PBEsol run on Bi₃Sb₅O₁₄ (space group P1, #1) finished: theoretical band gap = 0.94 eV
HISS run on Li2CaBr4 (space group C2/m), (110) surface, 8.1 Å film finished: theoretical band gap = 6.15 eV
HISS run on HfPdSi (space group P-62m), (10-10) surface, 18.9 Å film finished: theoretical band gap = 0.00 eV
r2SCAN+rVV10 run on platinum tin niobium sulfide PtSnNb₂S₈ (space group Pm, #6) finished: theoretical band gap = 0.00 eV
r2SCAN run on radium silver tin selenide RaAg₂SnSe₄ (space group I222, #23) finished: theoretical band gap = 0.64 eV
PBEsol run on hafnium manganese oxide HfMnO₄ (space group P2/c, #13) (remark: not the ground state) finished: theoretical band gap = 0.69 eV
HISS run on CrGe (chromium monogermanide), (10-10) film, about 12 Å thick finished: theoretical band gap = 0.00 eV
HISS run on intermetallic Ca₄Mg (space group I4/m, #87) finished: theoretical band gap = 0.00 eV
HISS run on yttrium tungsten nitride YWN₂ (space group Pnma, #62) finished: theoretical band gap = 0.00 eV
GAM run on barium iridium bismuth oxide Ba₂IrBiO₆ (space group P1̄, #2) finished: theoretical band gap = 0.00 eV
HSE06@PBE run on Cd4SeS3 (space group P-43m) finished: theoretical band gap = 1.85 eV
HSE06 run on scandium iron carbide ScFeC₂ (space group P4/nmm, #129), (100) surface plane, 5.0 Å film finished: theoretical band gap = 0.00 eV